optB88-vdW on rev-vdW-DF2 geometries run on pristine Cu(100), ordered monolayer of the phosphonic acid C18H39O3P (R-PO(OH)2 → RPO3* + H2, R = octadecyl), 5.26 molecules/nm², 2 per cell (remark: not checked against measurements; noisy by about 0.05 eV) finished: work function of the uncoated surface = 4.83 eV
optB88-vdW on rev-vdW-DF2 geometries run on pristine Mo(110), ordered monolayer of the carboxylic acid C9H18O2 (R-COOH → RCOO* + ½ H2, R = octyl), 4.09 molecules/nm², 2 per cell (remark: not checked against measurements; noisy by about 0.05 eV) finished: work function of the uncoated surface = 4.85 eV
optB88-vdW on rev-vdW-DF2 geometries run on bare W(110), ordered monolayer of the phosphonic acid C12H27O3P (R-PO(OH)2 → RPO3* + H2, R = dodecyl), 3.54 molecules per nm², 1 per cell (remark: not checked against measurements; noisy by about 0.05 eV) finished: work function of the uncoated surface = 5.06 eV
optB88-vdW on rev-vdW-DF2 geometries run on pristine Ru(0001), ordered monolayer of the sulfonic acid C18H38O3S (R-SO3H → RSO3* + ½ H2, R = octadecyl), 4.54 molecules/nm², 2 per cell (remark: not checked against measurements; noisy by about 0.05 eV) finished: work function of the uncoated surface = 5.31 eV